Task: estimate the DD-RSH-CAM result for a substitutional La impurity at the Mg site (LaMg) in ordered Mg0.25Zn0.75Se (#215) (atomically ordered alloy).
Answer: distance from the La atom to its nearest neighbour, Se (charge +1) 2.83 Å and displacement of the La atom from the lattice site (charge +1) 0.04 Å